First-principles data

compound & symmetry & case & theory & remark & result \\
\hline
RuAl & No. 221 & (6 5 $\bar{1}$)-oriented surface, non-reconstructed, misoriented from the (110) plane & r2SCAN+rVV10 on rescaled PBEsol geometries & not checked against measurements; run without spin, though a magnetic state lies lower & γ$_{surf}$ 2.88 J/m² \\
amorphous HfO2 with 6.7 OH per nm² & - & reaction O-H* + MoO2Cl2 → O-MoO2Cl* + HCl at a full inhibitor layer of (dimethylamino)trimethylsilane (bound by SiMe3(NMe2) + H* → SiC3H9* + C2H7N; 2.5 per nm²), less one molecule per cell,, 1.19 nm² cell, gas at 10 Pa & transition-state theory on r2SCAN+rVV10 & not checked against measurements; one patch of a glass that a learned potential made; with estimated vibrations & base-10 logarithm of the per-site net rate in s⁻¹ at 250 °C, assuming no competing reactions 4.2; base-10 logarithm of the per-site net rate in s⁻¹ at 400 °C, assuming no competing reactions 4.1; base-10 logarithm of the per-site net rate in s⁻¹ at 550 °C, assuming no competing reactions 3.6 \\
entrance-channel complex of the gas-phase Ni(CO)$_3$ + NH$_3$ → NiH(NH$_2$)(CO)$_3$ oxidative addition & - & multiplicity: singlet & ωB97M-V//ωB97X-D3(BJ) & not checked against measurements & H$_{rel}$ (298 K, separated reactants as zero) -51.7 kJ/mol \\
nitrogen substituting for oxygen in amorphous indium zinc oxide with In:Zn = 2:1 & - & charge state 0, N–In bond lengths 2.09, 2.15 and 2.18 Å & r2SCAN & a learned potential made the glass & Bader effective charge of that N -1.11 e \\
Ru & No. 194 & atomic H_ads on the (0001) face, unreconstructed vicinal (01$\bar{1}$9) surface, close-packed A-type step (square microfacet), alternating A and B steps, average terrace width 10.5 Å, one H per 8.1 Å of step length, H at a step site bound to 2 step-edge Ru & r2SCAN+rVV10 on rescaled PBEsol geometries & not checked against measurements & E − E(most stable terrace site) -0.01 eV \\
gaseous SbEt⁻ & - & doublet, anion of: ethylantimony & ωB97X-D3(BJ) & - & Sb partial atomic charge (Hirshfeld) -0.66 e; Hirshfeld (stockholder) charge of the coordinated ethyl group -0.34 e; Hirshfeld atomic spin population of antimony 0.93; ethyl group Hirshfeld spin population 0.07 \\
CaNi2Si & P63/mmc & (10-11) top surface, current along [-12-10], single crystal with fully diffuse surfaces & r2SCAN + a Boltzmann size-effect model & not checked against measurements; its bulk resistivity comes from a calculation that missed its lab check & ρ$_{film}$ (5 nm, 295 K) 16.3 micro-ohm cm; ρ$_{film}$ (10 nm, 295 K) 12.3 micro-ohm cm; ρ$_{film}$ (20 nm, 295 K) 10.3 micro-ohm cm \\
($\bar{1}$21) twin interface in monoclinic ZrO$_2$ & - & - & PBEsol & from thin grains and few k-points, so it can be tenths of an eV off; the two grains' band edges are offset, which narrows the gap; a lower structure may exist & highest occupied level minus bulk valence band maximum 0.00 eV; lowest empty level relative to the bulk CBM 0.18 eV \\
transition state of the gas-phase ligand exchange SnCl4 + SiH3N(CH3)2 → Sn(N(CH3)2)Cl3 + SiH3Cl & - & singlet pathway & ωB97X-D3(BJ) & - & imaginary frequency ν‡ (absolute value) 161 cm-1; Σq_Hirshfeld (atoms of reactant 1) -0.10 e \\
HF/ZrN(100) adsorption system with a bare substrate & - & coverage 0.73 per nm², reacted: split into F (on Zr) and H (on Zr), 1 F-H bond opened & rev-vdW-DF2 & - & shortest F-Zr bond length between adsorbate and surface 1.97 angstrom \\
N$_2$O adsorbate on the (010) face of fluorinated β-Ga$_2$O$_3$, 2.9 terminal F/nm² and 8.7 bridging F/nm² & - & non-dissociative adsorption, θ = 0.73 nm⁻² & r2SCAN+rVV10 & the surface is metastable, as it has a lower form & shortest O-Ga bond length between adsorbate and surface 2.14 angstrom; largest-magnitude change in N-O bond length on adsorption (signed) 0.020 angstrom; largest change in d(N–N) from the free to the adsorbed molecule -0.011 angstrom \\
hydroxylated MgO(111), with 13.1 bridging OH per nm² & - & band of the Hf-O stretch of O bonded to Hf and three Mg (mixed with the skeletal bend at Mg bonded to six O; bend of OH bonded to three Mg; one mode per cell) at the reacting site after the step O-H* + HfCl4 → O-HfCl3* + HCl, lateral cell size 0.9 nm² & r2SCAN+rVV10 & such values missed their lab check in r2SCAN+rVV10; the product may have lower forms & harmonic wavenumber 712 cm-1 \\
Ti & No. 194 & random distribution of Si on the Ti sublattice, c = 3.1/100 per lattice site, no phonons, direction-averaged & LDA + Kubo-Greenwood on PBEsol geometries & not checked against measurements & residual electrical resistivity 67.4 micro-ohm cm; specific residual resistivity of the defects ρ$_0$/c 22 μΩ cm per % of sites \\
HCl on GaN(10$\bar{1}$0) (F on every top Ga, H on every top N, one each) & - & non-dissociative adsorption, θ = 1.01 nm⁻² & RPBE-D3//r2SCAN+rVV10 & not checked against measurements; at best metastable, as a reacted form is lower in r2SCAN+rVV10 & adsorption energy (negative if bound) -0.43 eV \\
Si$_{22}$C$_{22}$O$_{33}$H$_{66}$ model of organosilicate glass (SiCOH) with a methyl-to-silicon ratio of 1 & - & reaction Si-O + NH3 → Si-NH2 + H-O of one molecule with one Si-O bond, single typical site: bond length 1.62 Å, Si under attack with 3 O and 1 C neighbors, departing O with 2 Si neighbors and a bond angle of 150° & PBE0-D3(BJ) on r2SCAN+rVV10 geometries & the same calculation in r2SCAN+rVV10 missed its lab check on reaction energies; the glass is a bond-switching model & net reaction energy E$_{rxn}$ (reference: molecule in vacuum and empty glass matrix, negative values favorable) 0.32 eV \\
gas-phase dissociative ionization e⁻ + BCl2(OtBu) → BCl2⁺ + OtBu + 2 e⁻ & - & - & PBE0-D3(BJ)//ωB97X-D3(BJ) & not checked against measurements & 0 K thermochemical limit for the reaction 13.04 eV \\
diamond cubic Si & - & pair made of a substitutional C impurity and H in an interstitial position, total magnetization (μB): 1 for q = 0, 0 for q = -1 & HISS & from an extrapolated curve; such barriers missed their lab check, and real ones can be far lower & classical barrier for hole capture at charge state -1 (configuration-coordinate diagram) 1.99 eV \\
cubic In$_2$O$_3$ & - & As replacing O & HSE06 & an unsure finite-size correction; the host's gap may be too narrow; not checked against measurements & trap level E$_t$ − E$_v$ (+5/+3) 1.59 eV; trap depth E$_c$ − E$_t$ (+5/+3) 1.02 eV \\
Al(CH$_3$)$_3$_ads + RhCl(CO)$_2$_ads → Al(CH$_3$)$_3$Cl_ads + Rh(CO)$_2$_ads over Rh(111) & - & - & harmonic transition-state theory on optB88-vdW//rev-vdW-DF2 & the same calculation in rev-vdW-DF2 missed its lab check on barriers; only an estimate, as no saddle converged & log10 of the forward rate constant in s⁻¹ at 200 °C, per site at unit coverages 1.8; log10 of the forward rate constant in s⁻¹ at 300 °C, per site at unit coverages 3.4; log10 of the forward rate constant in s⁻¹ at 400 °C, per site at unit coverages 4.6 \\
indium zinc oxide (amorphous, 1 In per 3 Zn) & - & O atom (bonded to 2 In and 2 Zn; 3.24 Å from the defect) at an O vacancy (charge 0; the missing O was bonded to 2 In and 2 Zn; nearest metals Zn at 1.5 Å, In at 1.9 Å, In at 2.4 Å, Zn at 2.6 Å and Zn at 3.0 Å) & HSE06 on r2SCAN geometries & such values missed their lab check; a learned potential made the glass; it may ionize in a larger cell; includes a lasting rearrangement of the glass & electric quadrupole coupling constant C_Q of the O-17 nucleus 1.31 MHz \\
gas-phase ion-pair dissociation e⁻ + InHF$_2$ → InHF⁺ + F⁻ + e⁻ & - & - & B2GP-PLYP-D3(BJ)//ωB97X-D3(BJ) & not checked against measurements & 0 K thermochemical limit for the reaction 9.07 eV \\
Pca2_1 ZrO$_2$ (100) slab in vacuum (6 cation layers) & - & polar axis c, 1×2 cell, bare, doped with 1 Al for Zr and 1 interstitial H per 51 Å² cell, dopants in the middle layers & LDA on r2SCAN+rVV10 geometries & not checked against measurements; the doped film is only metastable & dopant solution energy (sources: corundum and H$_2$O, sink: monoclinic ZrO$_2$) 0.503 eV per Al; absolute change on doping in the vacuum-level difference between the two faces 0.07 eV \\
H-transfer step from adsorbed CH$_3$C(O)CHCHCHCH to the Ir(111) surface, CH$_3$C(O)CHCHCHCH* → CH$_3$C(O)CHCCHCH* + H* & - & - & optB88-vdW//rev-vdW-DF2 & the same calculation in rev-vdW-DF2 missed its lab check & forward activation barrier from the adsorbed reactant 0.55 eV \\
gallium- and gadolinium-codoped wurtzite AlN, with 16.7% and 16.7% of cation sites occupied, respectively & - & zero external stress, random alloy modelled by one Al$_{32}$Ga$_8$Gd$_8$N$_{48}$ SQS & r2SCAN+rVV10 & - & effective coordination number around N 3.6; d$_{mean}$(N), bond length 1.934 angstrom \\